Simulation summary

formula & symmetry & case & method & remark & result \\
\hline
alpha-Al2O3 & R-3c & hydrogen–vacancy defect pair (H_i–V_O), q = -3 & r2SCAN & such values missed their lab check, which had only other elements & initial-state Al 2p core-level binding energy shift relative to the pristine crystal for an atom 1.3 Å from the defect center -3.18 eV; initial-state Al 2p core-level binding energy shift relative to the pristine crystal for an atom 1.7 Å from the defect center -1.60 eV; initial-state Al 2p core-level binding energy shift relative to the pristine crystal for an atom 2.1 Å from the defect center -2.24 eV; initial-state Al 2p core-level binding energy shift relative to the pristine crystal for an atom 2.3 Å from the defect center -1.47 eV; initial-state Al 2p core-level binding energy shift relative to the pristine crystal for an atom 3.0 Å from the defect center -1.11 eV; aluminum 2p initial-state core-level shift (CLS) in binding energy with respect to the pristine crystal, for the one atom with the lower value among 2 inequivalent types 3.1 Å from the center of the defect -1.32 eV \\
w-AlN & - & germanium incorporated on the aluminum sublattice (GeAl), q = -1 & r2SCAN & such values missed their lab check, which had only other elements & initial-state Al 2p core-level binding energy shift relative to the pristine crystal, averaged over 3 atoms at 3.1 Å from the defect center (lower value of 2 inequivalent site types at that distance) -0.67 eV; mean Al 2p BE shift vs. defect-free bulk in the initial-state approximation (6 atoms 3.1 Å from the defect centre, higher-valued of 2 groups at this distance) -0.31 eV; initial-state chemical shift of the Al 2p binding energy with respect to the defect-free host, averaged over 2 atoms located 3.2 Å from the center of the defect -0.49 eV; initial-state Al 2p core-level binding energy shift relative to the pristine crystal for an atom 4.7 Å from the defect center -0.63 eV \\